When ordered Mg0.8Zn0.2O (I4/mmm) is calculated with MACE-MPA-0+D3(BJ) (machine-learned potential), the E_f is -2.7 eV/atom.
We ran rev-vdW-DF2 on the (100) surface of ZrPtSi2 (Pmn21) (8.1 Å film) and found that its density of states within about 0.2 eV of the Fermi energy is 0.381 states/eV per atom.
We ran PBE on HfCoNiSi2 (I-4m2) and found that its net magnetic moment μ is 0.1 μB per atom.
We ran PW91 on the CuTe2I (110) surface (P21/c) (8.0 Å film) (remark: doubtful: it includes the strain energy of another functional's geometry) and found that its E_surf is 0.2 J m-2.
When the ordered Ge0.5Si0.5O2 (010) surface (Cmmm) (15.3 Å film) is calculated with PBEsol, the electron affinity χ is 5.4 eV.
When Mg5ZnCdSe7 (Imm2) is calculated with PET-OMat-S (machine-learned potential), the E_f is -1.0 eV/atom.
When the (11-20) surface of SrMg2N2 (P-3m1) (7.3 Å film) is calculated with PBE+D3(BJ), the electron affinity χ is 2.1 eV.
When the (100) surface of NiSi (Pmmn) (5.9 Å film) is calculated with r²SCAN, the electron work function is 5.0 eV. In experiments on NiSi (Pnma), the work function is 4.82 eV.
When the (010) surface of In2GaP2As (Imm2) (18.3 Å film) is calculated with LDA, the ionization energy is 5.1 eV.
When MgEu (Pm-3m) is calculated with PBE, the net magnetic moment μ is 3.6 μB per atom.
We ran PBE+D3(BJ) on TaMo3S8 (P-6m2) and found that its cell parameter a is 3.190 Å and its cell length c is 24.07 Å.
When a 2D slab of Sb3GaSeS3Te2 (Cm) (2 layers) is calculated with r2SCAN+D4 (remark: doubtful), the electron affinity χ is 5.6 eV.
We ran r²SCAN on F substituting for O (site 3 of 4) in SrCaIr3O8 (R3m) (1 in 16) and found that its density of states within about 0.4 eV of the Fermi energy is 0.417 states/eV per atom.
We ran revPBE on an Al_Mg center in perovskite potassium trifluoromagnesate (1 in 7) and found that its calculated width of the largest electronic gap close to EF is 7.149 eV and its calculated E_gap (HOMO-LUMO) is 0.000 eV.
We ran PBE on rhombohedral perovskite lanthanum aluminum oxide and found that its E_f is -3.2 eV/atom. In the lab, LaAlO3 (R-3c) shows a formation enthalpy of -3588 kJ/mol for La2Al2O6, or -3.7185 eV/atom (298 K).
When a 2D slab of 3R-zirconium(II) chloride (1 layer) is calculated with PBE+D3(BJ), the energy of cleavage is 0.3 J m-2.
We ran PBEsol on CaMg5W2O12 (P-1) and found that its average volume per atom is 11 A^3/atom.
We ran WC on Hf2ZrAl (Pmm2) (remark: doubtful: it includes the strain energy of another functional's geometry) and found that its mixing energy relative to HfZr and HfAl in the P-6m2 structure is -53.24 meV per atom.
When the CSi3 (11-20) surface (P3m1) (3.4 Å film) is calculated with PBE, the E_surf is 0.6 J m-2.
When the LiHg3 (0001) surface (P63/mmc) (7.1 Å film) is calculated with rev-vdW-DF2 (remark: doubtful: it includes the strain energy of another functional's geometry), the E_surf is 0.4 J m-2.
We ran PBE on the vacancy-ordered double perovskite caesium hafnium chloride (111) surface (11.9 Å film) and found that its ionization energy is 6.8 eV.
We ran HSE06 on ordered Zn0.5Cd0.5O (P-4m2) (remark: doubtful: it includes the strain energy of another functional's geometry) and found that its mixing energy relative to ZnO and CdO in the F-43m structure is 27.56 meV per atom.
We ran PBE on a (110) film of PdNi3 (about 8 Å thick ({111} on the underlying cubic axes)) and found that its net magnetic moment μ is 0.6 μB per atom.
When Na substituting for K in KRbH2 (P4/mmm) (1 in 8) is calculated with r²SCAN, the cell parameter a is 4.104 Å, the cell length c is 5.805 Å, the average distance from the dopant site to its 6 nearest neighbors is 2.742 Å and the change in cell volume per atom is -2.040 %.